r²SCAN with HSE06 band edges gives C incorporated on the N sublattice in N10Si7Sr (#7) (Wyckoff position 2a (0.63, 0.13, 0.3)) a number of unpaired electrons in the +3 charge state of 0.00, a number of unpaired electrons in the +2 charge state of 1, a number of unpaired electrons in the +1 charge state of 0.00, a number of unpaired electrons in the 0 charge state of 1 and a number of unpaired electrons in the -1 charge state of 0.00.
r²SCAN+rVV10 with HSE06 band edges predicts that Te on I's site in TmOI (P4/nmm) has a number of unpaired electrons in the +2 charge state of 1, a number of unpaired electrons in the +1 charge state of 0.00, a number of unpaired electrons in the 0 charge state of 1 and a number of unpaired electrons in the -1 charge state of 0.00.
r²SCAN with HSE06 band edges predicts that P vacancy in HgP2 (P43212) (site 8b at 0.02 0.02 0.63) (remark: further charges may be stable) has a number of unpaired electrons in the +1 charge state of 0.00, a number of unpaired electrons in the 0 charge state of 1 and a number of unpaired electrons in the -1 charge state of 0.00.
r²SCAN+rVV10 with HSE06 band edges gives a vacancy on the B sublattice in B2BaSe4 (#66) a number of unpaired electrons in the +2 charge state of 1, a number of unpaired electrons in the +1 charge state of 0.00, a number of unpaired electrons in the 0 charge state of 1, a number of unpaired electrons in the -1 charge state of 0.00, a number of unpaired electrons in the -2 charge state of 1 and a number of unpaired electrons in the -3 charge state of 0.00.
r²SCAN with HSE06 band edges gives Co incorporated on the Si sublattice in 6H-CSi (#186) (Wyck. 2b, frac. coords. 1/3 2/3 0.17) a number of unpaired electrons in the +1 charge state of 0.00, a number of unpaired electrons in the 0 charge state of 1, a number of unpaired electrons in the -1 charge state of 2 and a number of unpaired electrons in the -2 charge state of 3.
r²SCAN with HSE06 band edges gives Zn incorporated on the Ga sublattice in Rh2O3(II)-type Ga2O3 a number of unpaired electrons in the +2 charge state of 1, a number of unpaired electrons in the +1 charge state of 0.00, a number of unpaired electrons in the 0 charge state of 1 and a number of unpaired electrons in the -1 charge state of 0.00.
r²SCAN with HSE06 band edges predicts that antisite Ga on the Si sublattice in BaGa2O8Si2 (#15) (8f (0.14, 0.07, 0.9)) has a number of unpaired electrons in the +2 charge state of 1, a number of unpaired electrons in the +1 charge state of 0.00, a number of unpaired electrons in the 0 charge state of 1 and a number of unpaired electrons in the -1 charge state of 0.00.
r²SCAN with HSE06 band edges gives antisite Sn on the Zn sublattice in Ag2S4SnZn (#82) (remark: further charges may be stable) a number of unpaired electrons in the +2 charge state of 0.00, a number of unpaired electrons in the +1 charge state of 1 and a number of unpaired electrons in the 0 charge state of 0.00.
r²SCAN with HSE06 band edges gives In vacancy in Cu2In2Se3S (C2) (remark: further charges may be stable) a number of unpaired electrons in the 0 charge state of 1, a number of unpaired electrons in the -1 charge state of 0.00 and a number of unpaired electrons in the -3 charge state of 0.00.
r²SCAN with HSE06 band edges gives a vacancy on the Ge sublattice in GeN4SiZn2 (#82) (remark: further charges may be stable) a number of unpaired electrons in the -4 charge state of 0.00.
r²SCAN with HSE06 band edges gives a vacancy on the Ga sublattice in chalcopyrite Ga0.5Al0.5P (remark: further charges may be stable) a number of unpaired electrons in the +3 charge state of 0.00, a number of unpaired electrons in the +1 charge state of 0.00, a number of unpaired electrons in the -1 charge state of 2, a number of unpaired electrons in the -2 charge state of 1 and a number of unpaired electrons in the -3 charge state of 0.00.
r²SCAN+rVV10 with HSE06 band edges gives In incorporated on the Sn sublattice in ordered Sn0.125Ge0.875Te (#160) a number of unpaired electrons in the 0 charge state of 1 and a number of unpaired electrons in the -1 charge state of 0.00.
r²SCAN+rVV10 with HSE06 band edges predicts that P on Se's site in InSiSe3 (P-31m) has a number of unpaired electrons in the +1 charge state of 0.00, a number of unpaired electrons in the 0 charge state of 1 and a number of unpaired electrons in the -1 charge state of 0.00.
r²SCAN with HSE06 band edges gives N incorporated on the Se sublattice in stannite-type Cu2GeSe4Zn (remark: further charges may be stable) a number of unpaired electrons in the 0 charge state of 1 and a number of unpaired electrons in the -1 charge state of 0.00.
r²SCAN with HSE06 band edges predicts that Mg vacancy in MgAl2SiN4 (I-42m) (remark: further charges may be stable) has a number of unpaired electrons in the -1 charge state of 1 and a number of unpaired electrons in the -2 charge state of 0.00.
r²SCAN+rVV10 with HSE06 band edges gives Zr incorporated on the Lu sublattice in LuTe2Tl (#166) a number of unpaired electrons in the +1 charge state of 0.00, a number of unpaired electrons in the 0 charge state of 1 and a number of unpaired electrons in the -1 charge state of 2.